[rev-vdW-DF2] the reaction SiH3N(CH3)2* → N(CH3)2* + SiH3* on Co/Si-terminated CoSi(100) precovered with 13.7 Si per nm², 1.17 nm² cell: N-Si bond length in the transition state (breaking bond) = 2.00 angstrom, transition-state imaginary-mode wavenumber with immobile slab atoms, sign dropped = 178 1/cm, net charge on the adsorbate at the saddle point (Bader partitioning) = -0.29 e, ZPE correction to the forward barrier = -0.04 eV